Calculated properties

Within r²SCAN, BiCd2AcO6 (space group #146) (-3.6% biaxial strain in the (0001) plane) is found to have a ΔE vs. the undeformed cell of 27.68 meV per atom and an average of the two in-plane principal stresses (tension taken as positive) of -7.944 GPa. Zn4Hg3CdSe8 (space group #156) (+1.6% biaxial strain in the (10-10) plane, other dimensions held) was studied in Hartree-Fock, where its ΔE vs. the undeformed cell equals 5.400 meV per atom and its average of the two in-plane principal stresses (tension taken as positive) equals 1.863 GPa.